compound & space group & method & result \\
\hline
trinickel bis(arsenate) & Cmce, no. 64 & HSE06 & phonon mean free path at which the normalized cumulative κ$_L$ reaches 0.5 (BTE with HSE06, T = 300 K) 68.5 nm; τ$_{4ph}$⁻¹/τ$_{tot}$⁻¹ for heat-carrying phonons at room temperature (HSE06, Boltzmann equation) 2.8 % \\
V2O3F & Cmcm & HSE06 & phonon mean free path at which the normalized cumulative κ$_L$ reaches 0.5 (BTE with HSE06, T = 300 K) 49.3 nm; τ$_{4ph}$⁻¹/τ$_{tot}$⁻¹ for heat-carrying phonons at room temperature (HSE06, Boltzmann equation) 4.0 % \\
vanadium(IV) oxyfluoride & Cc, no. 9 & HSE06 & phonon mean free path at which the normalized cumulative κ$_L$ reaches 0.5 (BTE with HSE06, T = 300 K) 7.5 nm; τ$_{4ph}$⁻¹/τ$_{tot}$⁻¹ for heat-carrying phonons at room temperature (HSE06, Boltzmann equation) 13.6 % \\
HfV2O6 & C2/m & HSE06 & phonon mean free path at which the normalized cumulative κ$_L$ reaches 0.5 (BTE with HSE06, T = 300 K) 36.8 nm; τ$_{4ph}$⁻¹/τ$_{tot}$⁻¹ for heat-carrying phonons at room temperature (HSE06, Boltzmann equation) 8.3 % \\
GeSc$_4$Te$_4$ & C2/m, no. 12 & HSE06 & phonon mean free path at which the normalized cumulative κ$_L$ reaches 0.5 (BTE with HSE06, T = 300 K) 56.6 nm; τ$_{4ph}$⁻¹/τ$_{tot}$⁻¹ for heat-carrying phonons at room temperature (HSE06, Boltzmann equation) 4.8 %; Δκ$_L$/κ$_L$ from natural to isotopically pure composition (HSE06, 300 K) 1.96 % \\
inverse spinel NiFe2O4 & Imma & HSE06 & phonon mean free path at which the normalized cumulative κ$_L$ reaches 0.5 (BTE with HSE06, T = 300 K) 195.0 nm; τ$_{4ph}$⁻¹/τ$_{tot}$⁻¹ for heat-carrying phonons at room temperature (HSE06, Boltzmann equation) 4.2 %; Δκ$_L$/κ$_L$ from natural to isotopically pure composition (HSE06, 300 K) 0.85 % \\
Ca$_3$N$_2$Sn$_2$ & I4/mmm, no. 139 & HSE06 & phonon mean free path at which the normalized cumulative κ$_L$ reaches 0.5 (BTE with HSE06, T = 300 K) 10.1 nm; τ$_{4ph}$⁻¹/τ$_{tot}$⁻¹ for heat-carrying phonons at room temperature (HSE06, Boltzmann equation) 17.4 % \\
Ca$_3$NaO$_6$Ru & R$\bar{3}$c, no. 167 & HSE06 & phonon mean free path at which the normalized cumulative κ$_L$ reaches 0.5 (BTE with HSE06, T = 300 K) 21.4 nm; τ$_{4ph}$⁻¹/τ$_{tot}$⁻¹ for heat-carrying phonons at room temperature (HSE06, Boltzmann equation) 7.6 % \\
CaO$_5$V$_2$ & Pmmn, no. 59 & HSE06 & phonon mean free path at which the normalized cumulative κ$_L$ reaches 0.5 (BTE with HSE06, T = 300 K) 10.0 nm; τ$_{4ph}$⁻¹/τ$_{tot}$⁻¹ for heat-carrying phonons at room temperature (HSE06, Boltzmann equation) 8.6 % \\
Na3TlFe2O6 & C2/m & HSE06 & phonon mean free path at which the normalized cumulative κ$_L$ reaches 0.5 (BTE with HSE06, T = 300 K) 26.9 nm; τ$_{4ph}$⁻¹/τ$_{tot}$⁻¹ for heat-carrying phonons at room temperature (HSE06, Boltzmann equation) 6.2 % \\